initially bare anatase TiO2(101), after adsorbing 2.6 HF per nm², 1.16 nm² cell / r2SCAN+rVV10 / ⟨q_Bader⟩, added H, CN_O = 1 0.62 e / mean bonded H-O interatomic distance, added H attached to 1 O 0.962 Å
initially bare Si(100), with buckled dimers (p(2×2)), after adsorbing 5.1 HCl per nm², 1.18 nm² cell / r2SCAN+rVV10 (remark: a rebuilt layer, which a real surface needn't reach) / ⟨q_Bader⟩, added H, CN_Si = 1 -0.66 e / mean bonded H-Si interatomic distance, added H attached to 1 Si 1.484 Å
aminated monoclinic HfO2(001) slab (bridging NH2: 3.8 nm⁻², bridging OH: 3.8 nm⁻²) with 0.9 HF nm⁻² adsorbed, 1.05 nm² supercell / r2SCAN+rVV10 (remark: a rebuilt layer, which a real surface needn't reach; the starting surface has a lower form) / ⟨q_Bader⟩, added F, CN_Hf = 2 -0.79 e / mean bonded F-Hf interatomic distance, added F attached to 2 Hf 2.152 Å
HF-adsorbed fluorinated m-ZrO2(-111) (rearranged, with surface F, 3.0 HF/nm²), 1.33 nm² supercell / r2SCAN+rVV10 (remark: a rebuilt layer, which a real surface needn't reach) / mean Bader charge (added F bonded to 1 H and 1 Zr) -0.74 e / mean F-Zr bond length (added F bonded to 1 H and 1 Zr) 2.263 Å / mean F-H bond length (added F bonded to 1 H and 1 Zr) 1.012 Å
initially pristine α-quartz SiO2(0001) siloxane surface in which 3.5 oxygen atoms per nm² have each been exchanged for 2 Cl, 1.44 nm² supercell / r2SCAN+rVV10 (remark: a rebuilt layer, which a real surface needn't reach) / ⟨q_Bader⟩, added Cl, CN_Si = 1 -0.78 e / mean bonded Cl-Si interatomic distance, added Cl attached to 1 Si 2.019 Å
a rearranged form of amorphous Al2O3 with OH, after adsorbing 1.8 HCl per nm², 1.11 nm² cell / r2SCAN+rVV10 (remark: a rebuilt layer, which a real surface needn't reach; one patch of a glass that a learned potential made) / ⟨q_Bader⟩, added H, CN_O = 1 0.61 e / mean bonded H-O interatomic distance, added H attached to 1 O 0.967 Å
HF-modified AlN(0001) (4.0 HF adsorbed per nm², top Al initially 75% NH2-capped and 25% NH3-capped), 1.00 nm² supercell / r2SCAN+rVV10 (remark: the polar slab has an unscreened field) / ⟨q_Bader⟩, added F, CN_Al = 1 -0.90 e / mean bonded F-Al interatomic distance, added F attached to 1 Al 1.704 Å
initially unpassivated copper (111) surface with chlorine adsorbed to an areal density of 1.5 atoms/nm², 0.66 nm² supercell / r2SCAN+rVV10 / mean Bader charge on adsorbed Cl coordinated to 3 Cu at the fcc site -0.55 e / mean bond length d_Cl–Cu of an fcc-site Cl adatom bonded to 3 Cu 2.354 Å
initially bare Al(110), after adsorbing 8.9 H per nm², 0.90 nm² cell / r2SCAN+rVV10 (remark: a rebuilt layer, which a real surface needn't reach) / ⟨q_Bader⟩, added H, CN_Al = 2 -0.85 e / mean bonded H-Al interatomic distance, added H attached to 2 Al 1.744 Å